At the DD-RSH-CAM level, Fe_Zr in monoclinic zirconia [P2_1/c] (remark: less sure for a partly filled d or f shell; this method missed its lab check) shows a transition level above valence band (+2/+1) of 1.10 eV, a transition level below conduction band (+2/+1) of 5.19 eV, a transition level above valence band (-1/-2) of 4.45 eV and a transition level below conduction band (-1/-2) of 1.84 eV.
At the DD-PBE0 + transition-state theory with r2SCAN prefactors level, H_i in a-Ga2O3 (remark: a learned potential made the glass; the activation energy is too high, to judge by measurements) shows a standard deviation over samples of the activation energy of the defect's diffusivity (charge +1, 100 to 400 °C) of 0.16 eV.
At the LAK on r2SCAN geometries level, an O atom (bonded to 1 In and 3 Zn; 3.33 Å from the defect) at an O vacancy (charge 0; the missing O was bonded to 1 In and 3 Zn; nearest metals Zn at 1.6 Å, In at 1.7 Å, Zn at 1.8 Å, Zn at 2.8 Å and Zn at 3.3 Å) in amorphous InGaZnO4 (remark: such values missed their lab check; a learned potential made the glass; includes a lasting rearrangement of the glass; the sign means little, as η is near 1) shows a quadrupole coupling C_Q of ¹⁷O of -2.18 MHz.
According to r2SCAN+rVV10, the reaction O-H* + MoO2Cl2 → O-MoO2Cl* + HCl on Si(100)-(2×1), with one OH and one H on each dimer, and every OH on the same side of the row (1.18 nm² cell) has a length of the new Mo-O bond in the product of 1.86 Å.
At the r2SCAN+rVV10 level, the reaction O-H* + HfI4 → O-HfI3* + HI (first ligand exchange) on hydroxylated α-Al2O3 substrate, (0001) face, bridging OH site density 15.3 nm⁻² (1.37 nm² surface cell) (remark: this method missed its lab check on barriers; a lower path may exist; a more strongly bound state lies off this path) shows an activation barrier (from the adsorbed state) of 1.13 eV.
According to transition-state theory on r2SCAN+rVV10, methylsilane adsorbed on amorphous Si3N4 with 4.3 NH2 and 4.3 NH per nm² (1.16 nm² cell) (remark: not checked against measurements; one patch of a glass that a learned potential made; the slab has a lower form) has a Arrhenius activation energy of molecular desorption (250 °C) of 0.29 eV, a log10 of the prefactor of molecular desorption in s⁻¹ (250 °C) of 15.8, a log10 of the rate constant of molecular desorption in s⁻¹ (150 °C) of 12.3 and a log10 of the rate constant of molecular desorption in s⁻¹ (250 °C) of 13.0.
According to PBEsol (partly with r2SCAN force constants) + T-matrix and Boltzmann transport, Mg_C in cubic diamond (carbon) (q = -2, n_def = 1 × 10²⁰ cm⁻³, no scattering by free carriers) (remark: the same calculation in r2SCAN missed its lab check on dopants that give free carriers; from a small supercell, whose images affect the defect strongly) has a mean phonon-defect scattering rate from the mass change alone (4 THz) of 0.050 ns⁻¹, a mean phonon-defect scattering rate from the mass change alone (6 THz) of 0.29 ns⁻¹, a mean phonon-defect scattering rate from the mass change alone (8 THz) of 1.1 ns⁻¹, a mean phonon-defect scattering rate from the mass change alone (12 THz) of 11 ns⁻¹, a mean phonon-defect scattering rate from the mass change alone (16 THz) of 64 ns⁻¹ and a mean phonon-defect scattering rate from the mass change alone (24 THz) of 46 ns⁻¹.
According to DFT-r2SCAN, F_C in 4H-silicon carbide (C(h) site, total magnetization 1 μ_B (q = 0) and 0 μ_B (q = -1), metastable structure at q = 0) has a mass-weighted displacement ΔQ between the charge states (0/-1) of 1.06 amu^½ Å and a largest displacement of an atom between the charge states (0/-1) of 0.14 Å.
According to scalar-relativistic LDA, the silver–cadmium neutral-atom pair in isolation (lowest unrestricted SCF solution located) (remark: unlike r2SCAN's) has a net number of unpaired spins (0.45 Å apart) of 1 and a net number of unpaired spins (1.2 Å apart) of 1.
At the HSE06 on r2SCAN+rVV10 geometries level, layered hexagonal (held flat) Al0.67Sc0.33N with compensating vacancies on 2.08% of the cation sites and compensating vacancies on 2.08% of the N sites (stress-free, one quasi-random Al31Sc16N47 cell) (remark: not checked against measurements) shows an energy relative to the wurtzite phase of 52.2 meV per formula unit.
At the r2SCAN+rVV10 level, the reaction AlBr2* + F* + HBr(g) → AlBr3* + HF(g) at a top Al atom (originally bonded to 5 F) on amorphous AlF3 (1.39 nm² surface cell) (remark: not checked against measurements; a state may be metastable; one site of one small amorphous model) shows a reaction energy of the ligand's uptake of 1.18 eV.
At the ωB97M-V//ωB97X-D3(BJ) level, gaseous BMe2Et (name: ethyldimethylborane) shows a change in the cation's energy on relaxing from the neutral's geometry of -0.96 eV.
At the TASK on r2SCAN geometries level, cubic SiC (3C, F-43m) with 3.12% of the carbon atoms replaced by germanium (1.5×10²¹ cm⁻³) (periodically repeated neutral dopants, lattice constants fixed at the undoped r2SCAN values, no SOC) (remark: not checked against measurements) shows a band velocity relative to the undoped band's (corrected for the array's band folding, conduction band, at the level that one electron per dopant would reach) of 1, a spectral weight kept by the unfolded band (conduction band, at the level that one electron per dopant would reach) of 90 %, a share of the band on Ge (conduction band, at the level that one electron per dopant would reach) of 2.7 % and a share of the band on the replaced atom before doping (conduction band, at the level that one electron per dopant would reach) of 0.9 %.
At the ωB97M-V/SMD//B3LYP-D4 level, the second transition state in the aqueous cleavage of the Si-H bond of Si(AsH2)(SiH3)(OH)-H (a cluster model of silicon with arsenic) by water (3 further explicit waters, in pure water, associative path; at this point: Si-H breaks and H transfer) shows a Si-H Wiberg bond order (bond to the leaving group) of 0.39, an intrinsic atomic orbital charge on the central Si of 1.07 e and an intrinsic atomic orbital charge on the leaving H of -0.30 e.
According to B3LYP-D4/C-PCM, the aqueous cleavage of the Ge-Ge bond of Ge(OH)3-GeH3 (a cluster model of germanium) by water (3 further explicit waters, in pure water, associative path) (remark: this method missed its lab check; ωB97M-V's barriers for Ge and SiGe are far above those from measured etch rates) has a Gibbs energy rise at 25 °C (between the two points that set ωB97M-V's barrier) of 159.3 kJ/mol.
At the B2GP-PLYP-D3(BJ)//ωB97X-D3(BJ) level, the gas-phase dissociation ZnCl2(py) → ZnCl2 + pyridine (py: pyridine) (remark: not checked against measurements) shows a bond dissociation energy at 0 K of 1.16 eV.
At the HSE06 on r2SCAN geometries level, an O atom (bonded to 1 Ga and 2 Zn; to 2 Ga and 2 Zn without the defect; 2.83 Å from the defect) at interstitial H (charge -1; as a hydroxyl; nearest metals Zn at 2.3 Å, Zn at 2.4 Å, Ga at 2.6 Å, Ga at 2.6 Å and Ga at 2.9 Å) in amorphous GaZnO_x (Ga/Zn = 1/2) (remark: such values missed their lab check; a learned potential made the glass; metals trap two of the electrons, and in HSE06 such forms are almost never as stable as charge +1) shows a quadrupole coupling C_Q of ¹⁷O of -3.85 MHz.
According to transition-state theory on ωB97M-V//r2SCAN+rVV10, RuO4 adsorbed on a full inhibitor layer of methanesulfonic acid (bound by MeSO3H + OH* → CH3SO3* + H2O; 0.7 per nm²) on methylated amorphous SiO2 with 2.8 Si-CH3/nm² and 1.4 OH/nm² (model of SiOCH) (surface cell area 1.45 nm², p = 10 Pa) (remark: not checked against measurements; one patch of a glass that a learned potential made; the slab may have a lower form; with estimated vibrations) has a log10 of the equilibrium fractional coverage by the intact molecule, ignoring reactions (250 °C) of -7.8.
According to optB88-vdW//rev-vdW-DF2, an adlayer of NH3 on N/Ti-terminated TiN(100) (1.07 nm² cell) (remark: not checked against measurements) has a mean adsorption energy per adsorbate (negative if bound) (0.9 per nm²) of -0.89 eV, a mean adsorption energy per adsorbate (negative if bound) (3.7 per nm²) of -0.83 eV, a mean adsorption energy per adsorbate (negative if bound) (5.6 per nm²) of -0.81 eV, a mean adsorption energy per adsorbate (negative if bound) (7.5 per nm²) of -0.73 eV and a mean adsorption energy per adsorbate (negative if bound) (11.2 per nm²) of -0.52 eV.
At the PBEsol on rescaled r2SCAN geometries level, one H atom captured by the Ru monovacancy in ruthenium dioxide [P4_2/mnm] (H neighboring 1 O, incl. Ru vacancy formation, μ_H from H2(g), μ_Ru from pure Ru) (remark: not checked against measurements; run without spin, though r2SCAN would give the crystal moments; it has a very soft mode at the vacancy, so its vibrations are rough) shows a solution energy (with zero-point energy from r2SCAN) of 1.79 eV.
According to DFT-r2SCAN, an O atom (bonded to 1 In and 3 Zn; 2.78 Å from the defect) at interstitial H (charge -1; as a hydroxyl; nearest metals In at 2.6 Å, In at 2.6 Å, Zn at 2.7 Å, Zn at 2.8 Å and Zn at 3.0 Å) in amorphous In-Ga-Zn-O (In:Ga:Zn = 2:1:2) (remark: not checked against measurements; a learned potential made the glass; it may ionize in a larger cell; metals trap two of the electrons, and in HSE06 such forms are almost never as stable as charge +1; includes a lasting rearrangement of the glass; without the cell's charged background, about 0.2 eV higher per unit of positive charge; with the core hole its sign may differ) has an initial-state O 1s binding-energy shift (relative to its element's mean in the defect-free film) of -0.33 eV and an initial-state O 1s binding-energy shift (relative to the same atom without the defect) of -0.33 eV.
According to rev-vdW-DF2, Mo(321) slab with a CH3O adsorbate layer (surface cell area 1.11 nm²) has a mean formation energy per adsorbate (11.7 per nm², against CH4(g), H2O(g) and H2(g)) of 0.04 eV.
According to HSE06 ΔSCF on r2SCAN+rVV10 geometries, a C atom (bonded to 3 H and Si; one of 2 alike) of intact adsorbed SiMe2(NMe2)2 on fluorinated monoclinic HfO2(-111) surface (18.3 F/nm²) (adsorbed at an areal density of 0.76/nm²) (remark: not checked against measurements; the surface is metastable, as it has a lower form; a bond of the surface opens) has a core-level C 1s binding-energy shift (relative to C bonded to 3 H and Si in gaseous SiMe2(NMe2)2) of 2.60 eV.
According to transition-state theory on PBEsol with r2SCAN+rVV10's prefactor, a single Mo adatom on Ta(110) with 0.25 ML Pt substituted into the top layer (remark: not checked against measurements; the added element's arrangement is assumed) has a rate per path of hopping in the easiest direction (25 °C) of 5.1e-12 s⁻¹, a rate per path of hopping in the easiest direction (100 °C) of 3.6e-07 s⁻¹, a rate per path of hopping in the easiest direction (250 °C) of 0.12 s⁻¹ and a rate per path of hopping in the easiest direction (400 °C) of 140 s⁻¹.